DFT results

We ran LDA on r2SCAN+rVV10 geometries on a Wulff-shaped particle of brookite (Pbca) TiO2 (bare, from bulk and surface energies alone) (remark: the same calculation in r2SCAN+rVV10 missed its lab check; probably wrong, as the bulk phases come out in the wrong order; rough under about 2 nm) and found that its equivalent sphere diameter above which it is more stable than the rutile (P42/mnm) phase (at that phase's density) is 1.5 nm.